DFT results

| formula | symmetry | functional | result |
|---|---|---|---|
| Sc6Co5Al | Immm, no. 71 | DFT (r2SCAN) | avg. Bader charge (Sc) 1.42 e; avg. Bader charge (Co) -1.47 e; avg. Bader charge (Al) -1.15 e |
| Y4ScMg5 | P4/mmm, no. 123 | DFT (r2SCAN) | avg. Bader charge (Y) 1.00 e; avg. Bader charge (Sc) 0.87 e; avg. Bader charge (Mg) -0.98 e |